formula & symmetry & case & theory & remark & result \\
\hline
TaSi$_2$C$_3$ & P3m1 & - & LDA & - & density of electronic states g(E) within roughly 0.2 eV on either side of the Fermi level 0.477 states/eV per atom \\
Cr2AlC & R-3m & (11-20) surface, 5.6 Å film & LDA & - & density of electronic states g(E) within roughly 0.2 eV on either side of the Fermi level 0.912 states/eV per atom; DOS spin polarization near E$_F$ 33.26 %; largest local magnetic moment (spin contribution) 2.730 Bohr magnetons \\
Mg$_4$Ag$_3$Sn & R$\bar{3}$m & (11$\bar{2}$0) face, 7.1-Å-thick slab & HSEsol & - & density of electronic states g(E) within roughly 0.2 eV on either side of the Fermi level 0.249 states/eV per atom \\
TaFeB$_4$ & P6/mmm & (11$\bar{2}$0) face, 4.6-Å-thick slab & HSE06 & doubtful: the cells may be in different spin or electronic states, so their differences needn't come from the stated change & density of electronic states g(E) within roughly 0.2 eV on either side of the Fermi level 0.215 states/eV per atom \\
BaRuIrGe$_2$ & I$\bar{4}$m2 & (100) face, 12.8-Å-thick slab & r²SCAN & - & density of electronic states g(E) within roughly 0.2 eV on either side of the Fermi level 0.448 states/eV per atom \\
Sc4BBr3Cl2 & C2/m & (010) surface, 7.2 Å film & r²SCAN & - & density of electronic states g(E) within roughly 0.2 eV on either side of the Fermi level 0.536 states/eV per atom \\
Fe$_6$Ga & R$\bar{3}$m & (0001) face, 11.4-Å-thick slab & HISS & doubtful: the cells may be in different spin or electronic states, so their differences needn't come from the stated change & density of electronic states g(E) within roughly 0.2 eV on either side of the Fermi level 0.247 states/eV per atom; DOS spin polarization near E$_F$ -7.08 %; largest local magnetic moment (spin contribution) 3.381 Bohr magnetons \\
In$_2$BiTe & Cmcm & (001) face, 6.1-Å-thick slab & WC & doubtful & density of electronic states g(E) within roughly 0.2 eV on either side of the Fermi level 0.414 states/eV per atom \\
plutonium oxychloride & P4/nmm & - & r²SCAN & doubtful & density of electronic states g(E) within roughly 0.2 eV on either side of the Fermi level 0.627 states/eV per atom; DOS spin polarization near E$_F$ 100 % \\
Ag2CuIn4 & C2/m & (100) surface, 11.9 Å film & r²SCAN & - & density of electronic states g(E) within roughly 0.2 eV on either side of the Fermi level 0.338 states/eV per atom \\
La$_3$RuSn & - & (010) thin film, thickness: approx. 7 Å, indexing: ordered cell, substitution: Lu for outermost La & r²SCAN & - & density of electronic states g(E) within roughly 0.2 eV on either side of the Fermi level 0.943 states/eV per atom \\
Rh5CoAl4 & P4/mmm & (110) surface, 6.3 Å film & HSE06 & - & density of electronic states g(E) within roughly 0.2 eV on either side of the Fermi level 0.271 states/eV per atom; DOS spin polarization near E$_F$ -9.32 %; largest local magnetic moment (spin contribution) 2.534 Bohr magnetons \\
ordered PtGe$_{0.5}$Sn$_{0.5}$ & Pmmn & (001) face, 13.7-Å-thick slab & r²SCAN & - & density of electronic states g(E) within roughly 0.2 eV on either side of the Fermi level 0.351 states/eV per atom \\
LaPdGeN & P4/nmm & (100) face, 7.9-Å-thick slab & r2SCAN+SOC & - & density of electronic states g(E) within roughly 0.2 eV on either side of the Fermi level 0.477 states/eV per atom \\
CoNi$_3$ & R$\bar{3}$m & (10$\bar{1}$0) face, 6.4-Å-thick slab & r²SCAN & - & density of electronic states g(E) within roughly 0.2 eV on either side of the Fermi level 1.060 states/eV per atom; DOS spin polarization near E$_F$ -72.52 %; largest local magnetic moment (spin contribution) 2.087 Bohr magnetons \\
LaCuIn2 & Cmcm & (001) surface, 10.9 Å film & HSE06 & - & density of electronic states g(E) within roughly 0.2 eV on either side of the Fermi level 0.538 states/eV per atom \\